Computed values

r2SCAN predicts that orthorhombic LuPdAl [Imma] has a lowest antisite pair formation energy of 0.32 eV.
r2SCAN predicts that Fe4Ni [R-3m] (elements: metals) has a lowest antisite pair formation energy of -0.07 eV.
r2SCAN predicts that orthorhombic Cu3Al [Pmmn] has a lowest antisite pair formation energy of 0.52 eV.
r2SCAN gives Heusler Fe2VSi a lowest antisite pair formation energy of 1.22 eV.